Task: estimate the DFT-LDA result for ordered In₀.₇₅Ga₀.₂₅Se (I4̄2m) (remark: doubtful: it includes the strain energy of another functional's geometry).
Answer: formation energy from the elements -0.4 eV/atom

Q: What does DFT (PBEsol) give for tetragonal LaVO4 (I41/amd) (+3% biaxial strain in the (100) plane)?
A: The E_strain is 21.11 meV per atom and the average in-plane normal stress (+ tensile, − compressive) is 7.240 GPa.

Q: What does GLLB-SC give for ordered In₀.₅Ga₁.₅O₃ (Cm) (-3% uniaxial strain along [100])?
A: The me* is 0.27 m_e.

Q: What does DFT (PBEsol) give for NbC (P6̄m2)?
A: The C13 is 145.6 GPa, the C33 is 719.6 GPa and the C44 is 46.07 GPa.

Q: What does revPBE+D3(BJ) give for GaAlN2 (P3m1) (+1.5% biaxial strain in the (0001) plane)?
A: The theoretical direct band gap is 2.704 eV.

Q: What does PET-OMat-S (machine-learned potential) give for B2 ErZn (Pm-3m) (+2% uniaxial strain along [110])?
A: The cell volume per atom is 22 Å³ per atom.

Q: What does DFT (PBEsol) give for CoPt2NiAl4 (I4mm) (-2% biaxial strain in the (001) plane)?
A: The density of states within about 0.2 eV of the Fermi energy is 0.486 states/eV per atom, the largest local magnetic moment (spin contribution) is 0.000 μ_B, the E_strain is 3.800 meV per atom and the average in-plane normal stress (+ tensile, − compressive) is -1.758 GPa.

Task: estimate the r2SCAN meta-GGA result for Sr2CuNi2O5 (Cmmm).
Answer: magnetic moment per atom 0.0 μB per atom

Q: What does DFT (PBE) give for an atomically thin sheet of VPt₂S₆?
A: The density of states within about 0.2 eV of the Fermi energy is 0.409 states/eV per atom, the spin polarization near the Fermi level is 98.67 % and the largest local magnetic moment (spin contribution) is 1.030 μ_B.

Task: estimate the PET-OMat-S+D3(BJ) (machine-learned potential) result for ZrPtS₄ (C2/m) (+1.5% biaxial strain in the (100) plane).
Answer: E_strain 3.923 meV per atom and average in-plane normal stress (+ tensile, − compressive) 1.914 GPa

Q: What does DFT-LDA give for Li₂SiO₃ (Cmc2₁)?
A: The mh* (harmonic average over directions) is 2.335 m_e.

Task: estimate the DFT-LDA result for CuAu-ordered GaInP2 (P-4m2) (+0.8% biaxial strain in the (001) plane).
Answer: cell volume per atom 22 Å³ per atom